Calculated properties

monoclinic HfO2 (space group P21/c), S on O's site next to Sn on Hf's site, charge +4, at a 3-fold site of O, C1 symmetry by PBEsol at r²SCAN's lattice -> average distance between the defect S atom and 2 neighboring O atoms 1.573 Å